* Pd_Te point defect in suspended monolayer 2H-MoTe₂: HSE06 (remark: such sites, shapes and spins missed their lab check) net spin magnetic moment (q = +1) 1 μ_B, shortest Pd–Mo bond length, charge state +1 2.65 Å, Bader charge of the Pd atom in charge state +1 -0.37 e, net spin magnetic moment (q = 0) 0.0 μ_B, shortest Pd–Mo bond length, charge state 0 2.68 Å, Bader charge of the Pd atom in charge state 0 -0.37 e
* delta-Ni2Al3 (P-3m1), averaged over orientations, single crystal with fully diffuse surfaces: RPBE + a Boltzmann size-effect model (remark: not checked against measurements; its bulk resistivity comes from a calculation that missed its lab check) 295 K resistivity of a square nanowire, 5 nm × 5 nm cross-section 35.4 μΩ-cm, 295 K resistivity of a square nanowire, 10 nm × 10 nm cross-section 20.8 μΩ-cm, 295 K resistivity of a square nanowire, 20 nm × 20 nm cross-section 13.3 μΩ-cm, 295 K resistivity of a square nanowire, 50 nm × 50 nm cross-section 8.71 μΩ-cm
* cubic TiC (Fm3̄m), decohesion between adjacent (110) planes, separated between two adjacent mixed Ti–C layers, originally 1.53 Å apart: r²SCAN cohesive stress at a rigid separation of 0.15 Å 28.9 GPa, cohesive stress at a rigid separation of 0.3 Å 45.3 GPa, cohesive stress at a rigid separation of 0.45 Å 52.7 GPa, cohesive stress at a rigid separation of 0.6 Å 54.2 GPa, cohesive stress at a rigid separation of 0.8 Å 51.1 GPa, cohesive stress at a rigid separation of 1.05 Å 43.4 GPa
* gas-phase reaction Se(NMe2) → Se + NMe2: CCSD(T)//PBE0-D3(BJ) (remark: not checked against measurements) reaction enthalpy for bond cleavage at 298 K 238.4 kJ/mol
* the gas-phase protolysis MoCl4 + HN(CH3)2 → Mo(N(CH3)2)Cl3 + HCl: transition-state theory with Eckart tunneling on r2SCAN-D4//ωB97X-D3(BJ) (remark: the same calculation in ωB97M-V missed its lab check on rates) decadic logarithm of the reaction rate constant in cm³ per molecule per second at 100 °C in the high-pressure limit -18.1, decadic logarithm of the reaction rate constant in cm³ per molecule per second at 200 °C in the high-pressure limit -17.2, decadic logarithm of the reaction rate constant in cm³ per molecule per second at 300 °C in the high-pressure limit -16.5, decadic logarithm of the reaction rate constant in cm³ per molecule per second at 400 °C in the high-pressure limit -16.1
* elementary step SiBr₂N(CH₃)₂* + * → SiBrN(CH₃)₂* + Br* on C54-TiSi₂(111) with Si termination: optB88-vdW//rev-vdW-DF2 (remark: not checked against measurements) reaction energy with each species adsorbed separately 0.23 eV
* Cu (Fm-3m), Si-O pair (Si on Cu's site and interstitial O), 108-site supercell, 3.28 Å apart, sharing 3 host neighbours, O beside 6 Cu: PBEsol on rescaled r2SCAN geometries (remark: not checked against measurements) pair binding energy (positive when binding is favorable) -0.088 eV
* β-Si₃N₄(0001) with surface densities of 6.0 nm⁻² for NH₂ and 6.0 nm⁻² for NH, band of the scissor of NH2 bonded to Si (3 modes per cell) at the reacting site after the step N-H* + Hf(NMe2)4 → N-Hf(NMe2)3* + HNMe2, lateral cell size 1.5 nm²: r2SCAN+rVV10 (remark: such values missed their lab check in r2SCAN+rVV10; the product may have lower forms) harmonic wavenumber of the lowest mode in the band 1537 1/cm, upper end of the band's harmonic frequency range 1558 1/cm
* RuAl (Pm-3m), Mo on Ru's site: r²SCAN point-defect relaxation volume from a 216-site supercell calculation 4.8 Å^3, distance from the point-defect atom to the closest ruthenium atom 2.65 Å, displacement of the Mo defect atom from its site center 0.19 Å, QTAIM charge of the Mo defect atom -0.12 e
* aqueous cleavage of the Si-O bond of Si(OH)2-O in the ring Si(OH)2O(Si(OH)2O) (a cluster model of strained SiO2) by OH⁻, 1 M etchant, 3 more waters treated explicitly, associative channel: LC-ωPBE-D3(BJ)/SMD//B3LYP-D4 (remark: this method missed its lab check; the change with temperature is unreliable) lg(k/s⁻¹) per bond from Eyring theory at 80 °C and c(etchant) = 1 mol/L 7.0
* the gas-phase reaction Al(N(CH3)2)2Br → AlH(N(CH3)2)Br + CH3NCH2: PBE0-D3(BJ) abs(ν_imag) at the TS 547 1/cm, C-H separation at the saddle point for the dissociating bond 1.811 Å, Al-N separation at the saddle point for the dissociating bond 1.95 Å, Al–H distance in the transition state, forming bond 1.693 Å
* monoclinic Ga₂O₃, N_O-V_Ga pair, charge -1, spin 1/2, on the Ga site with 4 O at a mean 1.84 Å and the O site with 3 Ga at a mean 1.87 Å, about C1 symmetry, nucleus: Ga with 5 O at 1.89 to 2.05 Å, 3.69 Å from the atom with the most spin: r2SCAN on HSE06 geometries (remark: this charge is never the stable one; the isotropic part lacks core polarization; in a test radical the isotropic part was over 25% off the all-electron value) ⁶⁹Ga isotropic hyperfine coupling 19.3 MHz, axial hyperfine coupling constant b of ⁶⁹Ga (with A∥ = a + 2b) 2.15 MHz
* diamond cubic Si (Fd-3m), Sn on Si's site next to interstitial H, charge 0, spin 1/2, about C3v symmetry, nucleus: Si with 3 Si at 2.34 to 2.35 Å and 1 Sn at 2.55 Å, 2.55 Å from the atom with the most spin, mean of 3 alike: PBEsol on HSE06 geometries (remark: this charge is never the stable one; sensitive to the k-mesh; the isotropic part lacks core polarization) isotropic hyperfine constant a(²⁹Si) -2.76 MHz, anisotropic ²⁹Si hyperfine constant b (A∥ = a + 2b) -3.30 MHz
* gaseous PS, name: phosphorus monosulfide: ωB97M-V//ωB97X-D3(BJ) (remark: not checked against measurements) vertical IP 7.93 eV, adiabatic IP 7.83 eV, vertical EA 1.30 eV, electron affinity E(optimized neutral) − E(optimized anion) 1.49 eV, vertical electron detachment energy of the anion 1.63 eV
* Ag (Fm-3m), in shear on (110) along [1-10], other stresses relaxed: r²SCAN minimum phonon frequency over q-points commensurate with a small supercell at a shear strain of 12.2% (excluding acoustic modes at Γ, imaginary given as negative) 1.40 THz
* unsupported (001) nanosheet comprising 6 cationic layers of m-HfO₂ (P21/c), double-sided H₂O adsorption, 4 per side per 26 Å² cell: one-shot HSE06 on r2SCAN+rVV10 orbitals and geometries (remark: not checked against measurements; some molecules are loosely bound and turn easily; sensitive to the arrangement of H) IE shift vs. bare film (from bulk Ev, avg. of both faces) -1.05 eV
* surface reaction Ir(cyclo[C(CHCH₃)CHCHCHCH])(cod)(ads) → Ir(cod)(ads) + cyclo[C(CHCH₃)CHCHCHCH](ads) on Ir(211), cod: 1,5-cyclooctadiene: harmonic transition-state theory on optB88-vdW//rev-vdW-DF2 (remark: the same calculation in rev-vdW-DF2 missed its lab check on barriers; the barrier may be far too high, as the path may not begin at the reactant's lowest pose) 200 °C forward rate constant, log10(k/s⁻¹) 5.4, 300 °C forward rate constant, log10(k/s⁻¹) 6.7, 400 °C forward rate constant, log10(k/s⁻¹) 7.6, log10(k_rev/s⁻¹) at 300 °C, per site at unit coverages -4.9
* amorphous In-Ga-Zn oxide (In:Ga:Zn = 3:1:1), In atom (with a share of the trapped electrons; neighbours O at 2.12, 2.23, 2.25 and 2.28 Å; H at 2.03 Å; nearest metal Ga at 2.76 Å; 1.98 Å from the defect) at an O vacancy holding one H (charge -1; as H on metal; the missing O was bonded to 3 In and 1 Ga; nearest metals Ga at 1.4 Å, In at 2.0 Å, In at 2.5 Å, In at 3.6 Å and Ga at 3.9 Å): r2SCAN ΔSCF (remark: not checked against measurements; a learned potential made the glass; metals trap two of the electrons, and in HSE06 such forms are almost never as stable as charge +1; without the cell's charged background, about 0.2 eV higher per unit of positive charge) In 3d core-level shift (CLS) from the mean In binding energy in the pristine film -0.20 eV
* gaseous RhCp(CO)(PMe3)⁺, doublet, cation of: carbonyl(cyclopentadienyl)(trimethylphosphine)rhodium: ωB97X-D3(BJ) shortest centre–ligand Rh–C bond distance 1.911 Å, max. central atom-ligand distance d(Rh-C) 2.264 Å, R_Rh–P 2.289 Å, C–Rh–Cp bond angle 132 deg, C-Rh-P bond angle 92 deg, angle between the Rh–Cp centroid vector and the Rh–P bond 130 deg
* substitutional Si at the Mo site 2.4 Å below the surface of Si-terminated Mo₃Si(110): r2SCAN+rVV10 on rescaled rev-vdW-DF2 geometries (remark: the same calculation in rev-vdW-DF2 missed its lab check on pure metals) formation energy of substitutional Si on the Mo site (referenced to the elemental solids) 1.06 eV, seg. energy (ref. like site at depth 4.1 Å, negative favors this site) -0.10 eV
* one W atom on free-standing monolayer 1H-MoS2 with two S vacancies, one in each face and as close as they can be: r2SCAN+rVV10 (remark: this method missed its lab check) depth of the deepest binding site below the free-atom energy (positive if bound) 5.13 eV, transition-state energy for penetration relative to the free atom -2.28 eV, lowest-energy-site energy with respect to bulk tungsten 3.23 eV, ΔETS for passing through the sheet (ref. bulk W) 6.08 eV, ΔE at the most stable site, relative to an adatom on the defect-free sheet -3.20 eV, relative energy of the pass-through transition state (zero: adatom on pristine sheet) -0.35 eV
* Ti(NH₃)Cl₂(a) → Ti(NH₃)Cl(a) + Cl(a) on TiN(100)-N/Ti: harmonic transition-state theory on RPBE//rev-vdW-DF2 (remark: a lower minimum than the products' lies just after the saddle) log10(k_rev/s⁻¹) at 300 °C, per site at unit coverages 13.1
* (2,4-dimethylpentadienyl)(ethylcyclopentadienyl)ruthenium adsorbed on hydroxylated α-Al2O3(0001), with 15.3 bridging OH per nm², coverage 0.73 per nm², intact: r2SCAN+rVV10 minimum nonbonded C(ads)···H(surf) distance 2.34 Å, largest change in Ru-C bond length on adsorption -0.064 Å, maximum change in C–C bond length upon adsorption -0.016 Å
* interstitial Na atom in organosilicate glass (SiCOH) with CH3:Si = 1:1, charge state +1, averaged over cells: DD-PBE0 on r2SCAN geometries (remark: not checked against measurements; the glass is a bond-switching model) overall barrier to travel 10 Å from the most stable position 0.76 eV
* bixbyite In₂O₃ (Ia3̄), Zn_In-Hᵢ pair, charge +1, spin 1/2, on the In site with 6 O at a mean 2.19 Å, about C1 symmetry, nucleus: Zn with 4 O at 1.97 to 2.12 Å, part of the defect, 2.61 Å from the atom with the most spin: DD-PBE0 on HSE06 geometries (remark: the isotropic part lacks core polarization) isotropic hyperfine coupling constant of ⁶⁷Zn -20.3 MHz, axial hyperfine parameter b(⁶⁷Zn) (where A∥ = a + 2b) 1.44 MHz
* surface reaction H₂O(ads) + O(ads) → 2 OH(ads) on Ni(111): rev-vdW-DF2 O-H separation at the saddle point for the dissociating bond 1.65 Å, H–O distance in the transition state, forming bond 1.02 Å, rigid-slab imaginary frequency at the first-order saddle point, given as a positive number 25 1/cm, total net Bader charge of the adsorbed species in the TS geometry -1.01 e, zero-point energy contribution to the forward activation barrier -0.05 eV
* monoclinic (P21/c) ZrO2 with S on 6.25% of the anion sites, Zr₃₂O₆₀S₄ periodic cell, no epitaxial constraint, relaxed lattice: r2SCAN+rVV10 ⟨Z*⟩ of Zr 5.34 e, ⟨Z*⟩ of O -2.71 e, ⟨Z*⟩ of S -2.07 e
* one F atom replacing one O atom in amorphous In-Ga-Zn oxide (In:Ga:Zn atomic ratio 3:2:1), original O-site coordination: 1 Ga + 2 In at 1.84, 2.08 and 2.11 Å, respectively: r²SCAN (remark: a learned potential made the glass; not checked against measurements; one site in one model; in a larger cell the conduction band may take its electrons; includes a lasting rearrangement of the glass) (+/−) charge transition level below the CBM -1.16 eV
* an O vacancy near the interface of amorphous Al2O3 on β-Ga2O3(-201), 5.4 Å into the amorphous Al2O3 from interface 2, at a site bonded to 3 Al: HSE06 (remark: one site in one model; shallow levels aren't counted; a lower structure may be missing) stable charge across the gap of β-Ga2O3 2 e
* t-HfO₂:Sc (P42/nmc) with 6.25% Sc on the cation sublattice and 1.56% charge-compensating V_O on the O sublattice, epitaxial constraint: polar phase (001), biaxial strain -1%, orientation of lowest energy for this phase, 1 SQS, Hf₃₀Sc₂O₆₃: PBEsol (remark: not checked against measurements) theoretical VBM–CBM gap (counting any defect levels) 4.13 eV
* amorphous InGaZnO₄ with a low mass density of 5.53 g cm⁻³, O atom (bonded to 1 In, 2 Ga and 2 Zn; to 2 Ga and 3 Zn without the defect; 3.49 Å from the defect) at interstitial H (charge -1; as H on metal; nearest metals Zn at 1.6 Å, Ga at 2.0 Å, Zn at 3.0 Å, Zn at 3.1 Å and In at 3.2 Å): HSE06 on r2SCAN geometries (remark: such values missed their lab check; a learned potential made the glass; usually not the lowest form at this charge) ¹⁷O quadrupole coupling C_Q (eQV_zz/h) 1.39 MHz
* gas-phase dissociative electron attachment e⁻ + Y(MeCp)2 → Y(MeCp)⁻ + MeCp: r2SCAN-D4//ωB97X-D3(BJ) (remark: not checked against measurements) thermodynamic threshold (T = 0 K) 3.44 eV